C$_{2}$H$_{5}$ adsorbed on the Hf/N-terminated HfN(100) surface by rev-vdW-DF2 (remark: the program warned about an electronic state) -> smallest bond length between C of the adsorbate and Hf of the surface 2.31 angstrom, maximum C–H bond distance in the adsorbate 1.12 angstrom, d_C–C of the adsorbed species 1.53 angstrom
AlMe2(OiPr) adsorbed on fluorinated monoclinic HfO2(-111), with 18.3 F per nm², coverage 0.76 per nm², intact by r²SCAN+rVV10 (remark: the surface is metastable, as it has a lower form; a bond of the surface opens) -> shortest C_ads–Hf_surf bond distance 2.85 angstrom, shortest O_ads–Hf_surf bond distance 2.03 angstrom, shortest Al_ads–F_surf bond distance 1.83 angstrom, largest Al-O bond length change, adsorbed minus free molecule 0.230 angstrom, largest C-O bond length change, adsorbed minus free molecule 0.056 angstrom, largest Al-C bond length change, adsorbed minus free molecule -0.014 angstrom